Simulation summary

According to DD-RSH-CAM, H in an interstitial position in forsterite (Mg2SiO4) (space group Pnma, no. 62) has a (+/-) charge transition level above the VBM of 6.21 eV and a (+/-) charge transition level below the CBM of 2.90 eV.

According to DFT-HSE06, Al on Hf's site next to Si on Hf's site in monoclinic HfO2 (space group P21/c) (remark: the host may rearrange around Al_Hf–Si_Hf(+1); the host may rearrange around Al_Hf–Si_Hf(+2)) has a (2+/+) charge transition level above the VBM of 0.30 eV and a (2+/+) charge transition level below the CBM of 5.39 eV.